BiCu3Mn4O12 (Im-3) by r2SCAN meta-GGA -> ρ 6.99 g/cm³, energy relative to competing phases 18 meV/atom, E_coh 4.61 eV/atom, total density of states (TDOS) at EF 0.20 per eV per atom
Ti2Pd2Cu (Cmcm), no spin by r2SCAN meta-GGA -> K0 159 GPa
Ruddlesden-Popper Fe3Sr4O10 by PBEsol+DMFT at 600 K -> magnetic-ion contribution to the states at the poorer edge of that gap 0.00 %
Fe4Mn3 (I4/mmm) by r2SCAN meta-GGA -> formation energy per atom 0.06 eV/atom
Ti3SbN (Imma) by r2SCAN meta-GGA -> volume 14.7 Å³/atom
BiRaO2I (Cmcm) by r2SCAN+rVV10 -> ρ 7.53 g/cm³, energy relative to competing phases -103 meV/atom, E_coh 4.28 eV/atom
Ga4Ba3O9 (P-1) by r2SCAN meta-GGA -> calculated Eg 3.62 eV
Cs2VF6 (Cmcm) by r2SCAN+U (remark: not an altermagnet) -> degree of spin polarisation of a current flowing in the best direction 0.00 %, largest altermagnetic splitting between spin-up and spin-down bands 0.00 eV, avg. altermagnetic splitting ΔE_avg 0.000 eV